## the gas-phase dissociative ionization e⁻ + HfH(NMe2)3 → Hf(NMe2)3⁺ + H + 2 e⁻
ωB97M-V//ωB97X-D3(BJ) results
remark: not checked against measurements
thermochemical threshold at 0 K: 8.87 eV